Simulation summary

With r²SCAN, we obtain for La2Pd5Sn3 in Ibam a volume per atom of 22 Å3/atom.
Calculations on Rb6Ba4Cu12Se13 in Im-3 with r²SCAN + spin-orbit coupling yield an E_g (r2SCAN+SOC) of 1.03 eV.
With r²SCAN, we obtain for Rh2TiAl in I4/mmm a reflectance at a wavelength of 450 nm of 48 %, a reflectance at a wavelength of 550 nm of 48 %, a reflectance at a wavelength of 633 nm of 47 % and a reflectance at a wavelength of 650 nm of 47 %.
Calculations on RbTbZnTe3 in Cmcm with r²SCAN+rVV10 yield a centroid of the occupied Te 5s PDOS (E_VBM = 0) of -10.56 eV, a per-atom electron population of the occupied Te(5p) states of 4.8 and a centroid of the occupied Te 5p PDOS (E_VBM = 0) of -1.95 eV.